Calculated properties

H-covered Si(110), reaction H* + H* → H2(g) (recombinative desorption) at two bonded surface atoms (Ge-H and Ge-H), 1.25 nm² cell; r²SCAN+rVV10 (remark: other bonds change too; the surface rearranged as it relaxed); zero-point vibrational energy correction to the barrier height -0.11 eV; difference in zero-point energy between the separated products and the reactant state (products minus reactant) -0.15 eV
slab of Ge(110) whose top-layer atoms are each capped with one H, etch step (*Ge)(*GeH)2GeF + HF(g) + NH3(g) → (*Ge)(*GeH)GeF2 + *GeH2 + NH3(g) (HF breaking the Ge-Ge chain bond, with NH3 as the proton's relay), 1.36 nm² surface cell; r²SCAN+rVV10; ZPE correction to E_a (adsorbed state → TS) -0.12 eV; zero-point vibrational energy (ZPVE) contribution to the transition state energy relative to isolated reactants 0.03 eV; ZPE contribution to E_coads of both molecules before reaction 0.15 eV; zero-point contribution to ΔE_rxn from separated reactants to separated products 0.01 eV
SiO2 (amorphous, OH coverage 4.1 nm⁻²), reaction O-H* + SiH2Me2 → O-SiHMe2* + H2 (first ligand exchange), 1.45 nm² supercell; r²SCAN+rVV10 (remark: one patch of a glass that a learned potential made); ΔZPE (adsorbed reactants → transition state) -0.13 eV; ZPE contribution to the barrier height measured from the separated reactants -0.10 eV; zero-point energy correction to the adsorption energy before reaction 0.03 eV; change in zero-point energy from isolated reactants to isolated products -0.20 eV
otherwise H-covered Si(001)-2×1 with rebonded SB steps, reaction Si2H6(g) → SiH3* + SiH3* (dissociative adsorption) at the two atoms of the upper terrace's last dimer (bare Si and bare Si), 4.73 nm² cell; r²SCAN+rVV10; zero-point vibrational energy (ZPVE) correction to the barrier height, measured from the adsorbed state -0.05 eV; zero-point vibrational energy (ZPVE) correction to the TS energy, relative to the separated reactants -0.03 eV; zero-point energy correction to the adsorption energy before reaction 0.02 eV; ZPE(product) − ZPE(separated reactants) 0.04 eV
H-covered In0.25Ga0.75N(0001), reaction Mg(C5H5)2(g) + H* → MgC5H5* + C5H6(g) (exchange with a surface group; the molecule's C atom bonds to the surface group's H atom, and the rest of the molecule stays on the surface) at a surface Ga atom, H on three top atoms in four, 1.11 nm² cell; r²SCAN+rVV10 (remark: one random arrangement of the alloy); zero-point correction to the activation barrier (from an intermediate) -0.08 eV; zero-point vibrational energy (ZPVE) correction to the TS energy, relative to the separated reactants -0.05 eV; zero-point energy correction to the adsorption energy before reaction 0.03 eV; zero-point vibrational energy (ZPVE) correction to the reaction energy between separated reactants and separated products 0.05 eV
β-Si3N4(10-10) with 4.5 NH2 and 4.5 NH per nm², etch step (*N)3Si(NH2) + HF(g) + HF(g) → (*N)2SiF(NH2) + *NH + HF(g) (HF breaking the Si-N back bond, with a second HF as the proton's relay), 1.32 nm² cell; r²SCAN+rVV10 (remark: a lower adsorbed state, with the proton already passed, may exist; a proton is already shared or passed in the adsorbed state; the saddle covers only a later part of the step); ZPE correction to E_a (adsorbed state → TS) -0.02 eV
otherwise H-passivated 4H-SiC(000-1) surface with bilayer-high steps, reaction C2H5* → H* + C2H4(g) (β-hydride elimination; the group's β H atom goes to the Si atom that bore the alkyl) at two neighbouring atoms of a step's edge (Si-C2H5 and Si-H), 2.62 nm² surface cell; r²SCAN+rVV10; zero-point vibrational energy correction to the barrier height -0.15 eV; difference in zero-point energy between the separated products and the reactant state (products minus reactant) -0.18 eV
amorphous HfF4 model, ligand transfer F* + AlCl(CH3)2 → Cl* + AlF(CH3)2, which hands Cl to a top Hf atom (originally bonded to 6 F), 1.39 nm² surface cell; r²SCAN+rVV10 (remark: a ligand has nearly transferred in the adsorbed state; one site of one small amorphous model); ΔZPE of activation from the adsorbed state -0.02 eV; zero-point correction to the adsorption energy before reaction 0.07 eV
unmodified anatase TiO2(101), etch step CH3F(g) → CH3 (on 1 O) + F (on 1 Ti) (CH3F breaking its C-F bond), 1.16 nm² surface cell; r²SCAN+rVV10; ΔZPE of activation from the adsorbed state -0.03 eV; ZPE correction to E_TS (referenced to separated reactants) 0.01 eV; zero-point correction to the adsorption energy before reaction 0.05 eV; ZPVE correction to ΔE_rxn (product relative to separated reactants) 0.03 eV
2×1-reconstructed clean Si(001) surface at −1.5% biaxial in-plane strain, reaction P (second layer) + Si (top layer) → P (top layer) + Si (second layer) (direct exchange between the top two layers; the two bonded atoms swap places directly, with no adatom or vacancy to help), 2.29 nm² surface cell; r²SCAN+rVV10 (remark: its electronic state is in doubt); zero-point vibrational energy correction to the barrier height -0.04 eV
hydroxylated β-Ga2O3(010) with a terminal-OH coverage of 5.8 per nm² and a bridging-OH coverage of 5.8 per nm², reaction O-H* + Zr(NMe2)4 → O-Zr(NMe2)3* + HNMe2 (first ligand exchange), 1.37 nm² surface cell; r²SCAN+rVV10 (remark: other bonds change too); ZPVE correction to the barrier height, referenced to the path's starting point -0.06 eV; zero-point vibrational energy (ZPVE) correction to the TS energy, relative to the separated reactants -0.03 eV; zero-point vibrational energy (ZPVE) correction to the reaction energy between separated reactants and separated products 0.02 eV
GaAs(110) clean surface, reaction Be (adatom) + Ga (top layer) → Be (top layer) + Ga (adatom) (an adatom's exchange into the top layer), 1.35 nm² surface cell; r²SCAN+rVV10; zero-point vibrational energy correction to the barrier height -0.01 eV; ZPE contribution to the reaction energy ΔE 0.00 eV